According to transition-state theory on r2SCAN+rVV10 with PBEsol's prefactor, a single Cu adatom on Ir(110) (remark: this method missed its lab check on barriers; the program warned about an electronic state; the slab's magnetism may be an artefact) has a hop frequency per pathway in the second easiest direction at 25 °C of 1.8e-09 s⁻¹, a hop frequency per pathway in the second easiest direction at 100 °C of 3.4e-05 s⁻¹, a hop frequency per pathway in the second easiest direction at 250 °C of 2.6 s⁻¹ and a hop frequency per pathway in the second easiest direction at 400 °C of 1300 s⁻¹.
At the transition-state theory on RPBE with r2SCAN+rVV10's prefactor level, a single Rh adatom on bare NiSi(010), in the setting Pnma, whose b is the shortest axis (remark: the same calculation in r2SCAN+rVV10 missed its lab check on barriers; the thin slab distorts; the surface is metastable, as it has a lower form) shows a hop frequency per pathway in the second easiest direction at 25 °C of 5.5e-32 s⁻¹, a hop frequency per pathway in the second easiest direction at 100 °C of 4e-23 s⁻¹, a hop frequency per pathway in the second easiest direction at 250 °C of 5.2e-13 s⁻¹ and a hop frequency per pathway in the second easiest direction at 400 °C of 2.1e-07 s⁻¹.
At the transition-state theory on r2SCAN+rVV10 level, an isolated Ru adatom on the bare GaAs(110) surface (remark: this method missed its lab check on barriers; it lies within the top layers, so is no ordinary adatom; functionals disagree on its spin) shows a hop frequency per pathway in the second easiest direction at 25 °C of 6.6e-21 s⁻¹, a hop frequency per pathway in the second easiest direction at 100 °C of 2.3e-14 s⁻¹, a hop frequency per pathway in the second easiest direction at 250 °C of 6.6e-07 s⁻¹ and a hop frequency per pathway in the second easiest direction at 400 °C of 0.0089 s⁻¹.
According to transition-state theory on RPBE with r2SCAN+rVV10's prefactor, a single Ru adatom on Cu(110) under 1.5% of biaxial compression (remark: not checked against measurements) has a hop frequency per pathway in the second easiest direction at 25 °C of 3.5e-18 s⁻¹, a hop frequency per pathway in the second easiest direction at 100 °C of 4e-12 s⁻¹, a hop frequency per pathway in the second easiest direction at 250 °C of 3.2e-05 s⁻¹ and a hop frequency per pathway in the second easiest direction at 400 °C of 0.22 s⁻¹.
At the transition-state theory on PBEsol with r2SCAN+rVV10's prefactor level, a single H atom adsorbed on W(110) (remark: the same calculation in r2SCAN+rVV10 missed its lab check on barriers) shows a hop frequency per pathway in the second easiest direction at 25 °C of 4e+09 s⁻¹, a hop frequency per pathway in the second easiest direction at 100 °C of 2.1e+10 s⁻¹, a hop frequency per pathway in the second easiest direction at 250 °C of 1.4e+11 s⁻¹ and a hop frequency per pathway in the second easiest direction at 400 °C of 4.2e+11 s⁻¹.
At the transition-state theory on RPBE with rev-vdW-DF2's prefactor level, one platinum atom adsorbed on the bare (001) face of β-phase Mo₂N (remark: the same calculation in r2SCAN+rVV10 missed its lab check on barriers) shows a hop frequency per pathway in the second easiest direction at 25 °C of 3e-15 s⁻¹, a hop frequency per pathway in the second easiest direction at 100 °C of 8.5e-10 s⁻¹, a hop frequency per pathway in the second easiest direction at 250 °C of 0.0014 s⁻¹ and a hop frequency per pathway in the second easiest direction at 400 °C of 3.8 s⁻¹.
According to transition-state theory on r2SCAN+rVV10 with PBEsol's prefactor, a single Mo adatom on Ru(10-10) (remark: this method missed its lab check on barriers; the slab's magnetism may be an artefact) has a hop frequency per pathway in the second easiest direction at 25 °C of 3.6e-09 s⁻¹, a hop frequency per pathway in the second easiest direction at 100 °C of 5.1e-05 s⁻¹, a hop frequency per pathway in the second easiest direction at 250 °C of 2.7 s⁻¹ and a hop frequency per pathway in the second easiest direction at 400 °C of 1100 s⁻¹.
According to transition-state theory on PBEsol with r2SCAN+rVV10's prefactor, a single Ru atom adsorbed on Mo(211) (remark: the same calculation in r2SCAN+rVV10 missed its lab check on barriers) has a hop frequency per pathway in the second easiest direction at 25 °C of 8.5e-21 s⁻¹, a hop frequency per pathway in the second easiest direction at 100 °C of 2.6e-14 s⁻¹, a hop frequency per pathway in the second easiest direction at 250 °C of 6.7e-07 s⁻¹ and a hop frequency per pathway in the second easiest direction at 400 °C of 0.0084 s⁻¹.
At the transition-state theory on r2SCAN+rVV10 level, an isolated P adatom on the bare InP(110) surface (remark: this method missed its lab check on barriers) shows a hop frequency per pathway in the second easiest direction at 25 °C of 0.0019 s⁻¹, a hop frequency per pathway in the second easiest direction at 100 °C of 2.8 s⁻¹, a hop frequency per pathway in the second easiest direction at 250 °C of 11000 s⁻¹ and a hop frequency per pathway in the second easiest direction at 400 °C of 1.1e+06 s⁻¹.
According to transition-state theory on rev-vdW-DF2 with r2SCAN+rVV10's prefactor, a single Co adatom on bare α-quartz SiO2(0001), closed by siloxane bridges (remark: the same calculation in r2SCAN+rVV10 missed its lab check on barriers; the search for paths was incomplete; a saddle lies slightly off the traced path) has a hop frequency per pathway in the second easiest direction at 25 °C of 1.5e+11 s⁻¹.
At the transition-state theory on PBEsol with r2SCAN+rVV10's prefactor level, an isolated Au adatom on the bare AlN(10-10) surface (remark: the same calculation in r2SCAN+rVV10 missed its lab check on barriers) shows a hop frequency per pathway in the second easiest direction at 25 °C of 0.47 s⁻¹, a hop frequency per pathway in the second easiest direction at 100 °C of 180 s⁻¹, a hop frequency per pathway in the second easiest direction at 250 °C of 160000 s⁻¹ and a hop frequency per pathway in the second easiest direction at 400 °C of 7.1e+06 s⁻¹.
According to transition-state theory on r2SCAN+rVV10 with RPBE's prefactor, a homoepitaxial Co adatom on Co(10-10) (remark: this method missed its lab check on barriers) has a hop frequency per pathway in the second easiest direction at 25 °C of 1.3e-05 s⁻¹, a hop frequency per pathway in the second easiest direction at 100 °C of 0.037 s⁻¹, a hop frequency per pathway in the second easiest direction at 250 °C of 320 s⁻¹ and a hop frequency per pathway in the second easiest direction at 400 °C of 49000 s⁻¹.